Task: estimate the MACE-MPA-0 (machine-learned potential) result for cubic intermetallic Mo$_2$CoAl (space group No. 216).
Answer: bulk modulus 227 GPa

Q: What does Stillinger-Weber (force field) give for monoclinic ordered Hg$_{0.5}$Zn$_{0.5}$S (space group No. 8)?
A: The bulk modulus is 78 GPa.

Q: What does PET-MAD-S 1.6 (machine-learned potential) give for Cd5PbTe6 (space group C2/m)?
A: The bulk modulus is 47 GPa.

Q: What does PET-OMat-S (machine-learned potential) give for Y3In2N5 (space group R-3m)?
A: The bulk modulus is 152 GPa.

Task: estimate the PET-OMat-S (machine-learned potential) result for monoclinic intermetallic Fe$_7$Co$_6$Ni (space group No. 10).
Answer: bulk modulus 172 GPa

Q: What does r2SCAN+D3(BJ) give for In2TeSe (space group R3m)?
A: The bulk modulus is 24 GPa.

Q: What does DFT (r2SCAN) give for cubic lead tin oxide Pb$_3$SnO (space group No. 221)?
A: The bulk modulus is 59 GPa.

Task: estimate the GFN1-xTB (tight binding) result for trigonal ordered InP$_{0.5}$As$_{0.5}$ (space group No. 156).
Answer: bulk modulus 60 GPa

Q: What does DFT (PBEsol) give for cubic lithium calcium rhenium oxide LiCa$_2$ReO$_6$ (space group No. 225)?
A: The bulk modulus is 111 GPa.

Q: What does GFN1-xTB (tight binding) give for In3PAs2 (space group Imm2)?
A: The bulk modulus is 58 GPa.

Task: estimate the DFT (r2SCAN) result for tetragonal vanadium tantalum carbide VTaC$_2$ (space group No. 123).
Answer: bulk modulus 323 GPa

Task: estimate the EAM (force field) result for rhombohedral intermetallic Al$_3$Ti$_2$ (space group No. 166).
Answer: bulk modulus 69 GPa

Q: What does PET-OMat-S (machine-learned potential) give for hexagonal tantalum niobium phosphide TaNb$_2$P$_3$ (space group No. 187)?
A: The bulk modulus is 190 GPa.

Q: What does PET-MAD-S 1.6+D3(BJ) (machine-learned potential) give for trigonal germanium carbide (space group No. 156)?
A: The bulk modulus is 184 GPa.

Q: What does PET-OMat-S (machine-learned potential) give for MgMnSc4Se8 (space group F-43m)?
A: The bulk modulus is 57 GPa.

Q: What does SevenNet-l3i5 (machine-learned potential) give for InGaN2 (space group P3m1)?
A: The bulk modulus is 141 GPa.